1. alpha-aluminum(III) oxide (space group No. 167), (Ga_Al–La_Al) defect complex, charge 0, atom: O with 3 Al at 1.83 to 1.94 Å and 1 La at 2.49 Å, 2.5 Å from the defect: DFT-r2SCAN ground-state Bader charge of O -1.63 e, Δq_Bader(O) relative to the pristine bulk 0.05 e
2. hydroxyl-covered monoclinic HfO2(-111) with OH densities of 2.3 nm⁻² (terminal) and 2.3 nm⁻² (bridging), surface O atom (bonded to 2 Hf, and to Ta of the adsorbate; 0.6 Å below the adsorbate-free surface's top heavy atom) beside the adsorbed product of the step O-H* + Ta(NMe2)5 → O-Ta(NMe2)4* + HNMe2, 0.76 nm⁻² coverage: r2SCAN on r2SCAN+rVV10 geometries (remark: the product may have lower forms) ground-state Bader charge of O -1.26 e, Q_Bader of O (final state, incl. core-hole charge) -0.78 e